First-principles data

With derived from the Bethe-Salpeter equation (on r2SCAN's bands) and from G0W0 with the Bethe-Salpeter equation (from r2SCAN), we obtain for (As2F2)(AsCl3)6 in P-1 a ratio of the singlet–triplet gap ΔEST to the singlet exciton energy ES of 59 %.
Calculations on trigonal Zr7Mg2N9 in P-3m1, trigonal with DFT-r2SCAN yield a net spin moment of 0.00 μ_B/atom.
With DFT-r2SCAN, we obtain for the monoclinic AlInAg2Te4 (010) surface in Pc, monoclinic an ionization energy of 5.56 eV.
Calculations on orthorhombic GeRuSe in Pmn2_1, orthorhombic with an optimally tuned hybrid with spin-orbit coupling yield a calculated band gap Eg of 0.76 eV.
With DFT-r2SCAN, we obtain for triclinic Mo2VTiCu2O12 in P1, triclinic a mass density of 5.07 g/cm^3, a signed distance to the hull of all other phases (positive above) of 53 meV per atom, a cohesion energy of 5.52 eV/atom and an electronic density of states at the Fermi level N(EF) of 0.14 per eV per atom.
Calculations on rhombohedral VMgO2 in R-3m, rhombohedral with r2SCAN+U yield an E_f of -2.59 eV/atom.
With DFT-r2SCAN, we obtain for orthorhombic Tc5Si3 in Pbam, orthorhombic a volume per atom of 13.3 Å³ per atom.
With linear response in r2SCAN, we obtain for alpha-Zr5Si4 an EPC constant λ of 0.36.
With DFT-r2SCAN, we obtain for tetragonal ZnMgF4 in I-4m2, tetragonal a mass density of 3.70 g/cm^3, a signed distance to the hull of all other phases (positive above) of 43 meV per atom and a cohesion energy of 4.29 eV/atom.
With DFT-HSE06, we obtain for monoclinic AlGa7Sb4As4 in Pm, monoclinic a calculated Eg (direct) of 0.62 eV.
Calculations on NiMoN2 in P63/mmc with DFT-r2SCAN yield a B0 of 288 GPa.
With DFT-r2SCAN, we obtain for rhombohedral Mo7TaHf4 in R-3m, rhombohedral a net spin moment of 0.00 μ_B/atom.
Calculations on the cubic IrMgSrBaO6 (110) surface in F-43m, cubic with DFT-r2SCAN yield a surface energy per unit area of 1.22 J/m^2.
With r2SCANh, we obtain for monoclinic TiZnO3 in P2_1/c, monoclinic a volume per atom of 10.0 Å³ per atom.
Calculations on rhombohedral WTiBiO6 in R3, rhombohedral with DFT-r2SCAN yield a net spin moment of 0.00 μ_B/atom.
With HSEsol, we obtain for orthorhombic TiCdCu2Se4 in Pmn2_1, orthorhombic a calculated band gap Eg of 1.66 eV.
Calculations on monoclinic InPbCaNaSe4 in C2/c, monoclinic with DFT-HSE06 yield a calculated band gap Eg of 0.89 eV.
With linear response in r2SCAN, we obtain for cubic ScY6S8 in Fm-3m, cubic an EPC constant λ of 0.37.
Calculations on monoclinic FePr2LiO6 in P2_1/c, monoclinic (double counting: following, bands: pbesol, kelvin: 600, wavelength: 633) with PBEsol+DMFT at 600 K with no U on the anions, paramagnetic, at long wavelengths yield a long-wavelength refractive index from DMFT of 2.73.
Calculations on monoclinic AgCa2N in P2_1/m, monoclinic with DFT-r2SCAN yield a volume per atom of 20.2 Å³ per atom.
Calculations on tetragonal Al2LiAsS2 in I-4m2, tetragonal with DFT-r2SCAN yield a B0 of 56 GPa.
Calculations on orthorhombic VBe2N3 in Cmc2_1, orthorhombic with DFT-r2SCAN yield a mass density of 3.55 g/cm^3, a signed distance to the hull of all other phases (positive above) of 44 meV per atom and a cohesion energy of 5.53 eV/atom.
With r2SCAN+D4, we obtain for the (100) surface of AsP in Pnma an ionization energy of 4.73 eV.
With linear response in r2SCAN, we obtain for tetragonal ZrAsTe in P4/nmm, tetragonal (remark: relaxed again to a c axis 7% longer than its try's) an EPC constant λ of 0.27.